Calculated properties

r2SCAN+U run on orthorhombic CoO2 (cobalt(IV) oxide) (space group Pnnm) finished: bulk over shear modulus = 1.63, longitudinal sound speed = 8.64 km/s, transverse sound speed = 5.02 km/s, mean sound speed = 5.57 km/s, Debye temperature = 817 K, minimum lattice thermal conductivity = 2.5 W/(m K)
r2SCAN run on Y2NpN4 (space group Pbam) finished: bulk over shear modulus = 2.04, longitudinal sound speed = 6.00 km/s, transverse sound speed = 3.27 km/s, mean sound speed = 3.65 km/s, Debye temperature = 451 K, minimum lattice thermal conductivity = 1.2 W/(m K)